Simulation summary

* InGa5PSb5 (space group P3m1): DFT (r2SCAN) lattice constant a 4.313 Å, lattice constant c 21.18 Å, density 5.370 g/cm³, mean distance to the nearest neighbour 2.601 Å
* AuC6F5 (space group Cmcm): r2SCAN+D3(BJ) (remark: doubtful: two programs disagree under rev-vdW-DF2) lattice constant a 10.06 Å